Simulation summary

According to rev-vdW-DF2, CH3OH on Cl-precovered Mo(321) (7.2 Cl/nm²) (surface cell area 1.11 nm²) has a q_ads (Bader) of 0.00 e, a change in work function due to adsorption of -0.51 eV and a harmonic ν_max of the adsorbate of 3092 cm^-1.
According to rev-vdW-DF2, atomic H adsorbed on Ru(10-15) precovered with 2.2 tmm per nm² (1.35 nm² cell, tmm: trimethylenemethane) (remark: the layer rearranges into a lower form than its reference; the layer has a lower arrangement that the search missed; the search may have missed a lower arrangement of the layer) has a q_ads (Bader) of -0.28 e, a change in work function due to adsorption of 0.07 eV and a harmonic ν_max of the adsorbate of 1236 cm^-1.
According to rev-vdW-DF2, CH2CH2I/Ir(111) precovered with hfac at a density of 1.9 nm⁻² (1.61 nm² cell, hfac: hexafluoroacetylacetonate) has a q_ads (Bader) of 0.32 e, a change in work function due to adsorption of -0.50 eV and a harmonic ν_max of the adsorbate of 3055 cm^-1.
At the r2SCAN+rVV10 level, SiMe4 adsorbed on a free monolayer of WSe2 (undissociated, 0.66 molecules/nm²) shows an adsorbate net charge from Bader analysis of -0.01 e and a vacuum-level change caused by the adsorbate of -0.05 eV.
At the rev-vdW-DF2 level, Si2Cl6 adsorbed on Si-terminated TaSi2(10-12) precovered with 5.2 I per nm² (surface cell area 1.53 nm²) shows a q_ads (Bader) of -0.04 e, a change in work function due to adsorption of -0.11 eV and a harmonic ν_max of the adsorbate of 592 cm^-1.
At the r2SCAN+rVV10 level, SiHMe3 adsorbed on a free monolayer of WS2 (undissociated, 0.72 molecules/nm²) shows an adsorbate net charge from Bader analysis of -0.01 e and a vacuum-level change caused by the adsorbate of 0.12 eV.
At the rev-vdW-DF2 level, adsorbed SiH3SiHSiH3 on CoSi(100) (mixed Co/Si termination, PF3 precoverage 4.3 nm⁻²) (surface cell area 1.17 nm²) (remark: an adsorbate has partly split) shows a q_ads (Bader) of 0.08 e, a change in work function due to adsorption of -0.40 eV and a harmonic ν_max of the adsorbate of 2223 cm^-1.
At the rev-vdW-DF2 level, CHCHCH adsorbed on Al/Cu-terminated η2-CuAl(001) (axes b < c < a) shows a q_ads (Bader) of -1.85 e, a Δφ on adsorption at 1.23 nm² per adsorbate of -0.09 eV and a harmonic ν_max of the adsorbate of 2985 cm^-1.
According to rev-vdW-DF2, CH3CHCH* on Al/Ru-terminated RuAl(110) (remark: some starts fell apart, so it may be short-lived) has a q_ads (Bader) of -0.66 e, a Δφ on adsorption at 1.01 nm² per adsorbate of -0.32 eV and a harmonic ν_max of the adsorbate of 3013 cm^-1.
At the r2SCAN+rVV10 level, Hf(NMe2)4 adsorbed on AlN(10-10), with one NH2 on each top Al and one H on each top N (undissociated, 1.08 molecules/nm²) shows an adsorbate net charge from Bader analysis of -0.02 e and a vacuum-level change caused by the adsorbate of 0.69 eV.
At the rev-vdW-DF2 level, N(CH3)2 adsorbed on Si-terminated Mo3Si(110) precovered with 11.8 O per nm² (surface cell area 1.35 nm²) (remark: the surface itself rearranges; the layer has a lower arrangement that the search missed) shows a q_ads (Bader) of -0.61 e, a change in work function due to adsorption of -0.56 eV and a harmonic ν_max of the adsorbate of 3073 cm^-1.
According to rev-vdW-DF2, SiHCl3 on Si-terminated NiSi2(111) with 7.8 preadsorbed CO per nm² (surface cell area 1.15 nm²) (remark: the surface itself rearranges; the layer rearranges into a lower form than its reference; the layer is metastable) has a q_ads (Bader) of 0.04 e, a change in work function due to adsorption of -0.45 eV and a harmonic ν_max of the adsorbate of 2237 cm^-1.